Calculated properties

Ni2Mg3Tb2 (space group Cmmm, #65)
functional: anisotropic Eliashberg theory in r2SCAN
T_c (anisotropic Eliashberg, r2SCAN, any SOC correction included): 0.4 K

MgCa8 (space group I4/mmm, #139)
functional: anisotropic Eliashberg theory in r2SCAN
T_c (anisotropic Eliashberg, r2SCAN, any SOC correction included): 0.0 K

ordered YSe0.2S0.8 (space group I4/m, #87)
functional: anisotropic Eliashberg theory in r2SCAN
T_c (anisotropic Eliashberg, r2SCAN, any SOC correction included): 4.9 K

Sc8C2N3 (space group C2/m)
functional: anisotropic Eliashberg theory in r2SCAN
T_c (anisotropic Eliashberg, r2SCAN, any SOC correction included): 0.0 K